First-principles data

1. gaseous W(NtBu)2, name: bis(tert-butylimido)tungsten: G0W0@ωB97X-D3(BJ)//ωB97X-D3(BJ) (remark: not checked against measurements; spin-contaminated) binding energy of occupied level 1 (counted from the highest, with levels of like energy grouped) 6.9 eV, binding energy of occupied level 2 (counted from the highest, with levels of like energy grouped) 9.0 eV, binding energy of occupied level 3 (counted from the highest, with levels of like energy grouped) 9.4 eV, binding energy of occupied level 4 (counted from the highest, with levels of like energy grouped) 10.1 eV, binding energy of occupied level 5 (counted from the highest, with levels of like energy grouped) 11.8 eV, binding energy of occupied level 6 (counted from the highest, with levels of like energy grouped) 12.3 eV
2. polar Pca2₁ HfO2 with cation-site fractions of 6.25% Mg and 6.25% Mo, stress-free, one quasi-random Hf28Mg2Mo2O64 cell, lowest unconstrained path found for polarization reversal in 32 formula units: HSE06 on r2SCAN+rVV10 geometries (remark: not checked against measurements; the saddle is unconfirmed) switching barrier 26.7 meV per formula unit